Simulation summary

Crystal, Symmetry, Method, Enthalpy of mixing ΔH_mix from the I-4m2 end members In2Al3As4Bi and In2Ga3As4Bi [meV/atom]
ordered In2Al2.5Ga0.5As4Bi, No. 5, DFT-PBEsol, -2.191